rev-vdW-DF2 run on MgPd₆Ga₈ (space group R3̄, No. 148) finished: density of electronic states g(E) within roughly 0.4 eV on either side of the Fermi level = 0.288 states/eV per atom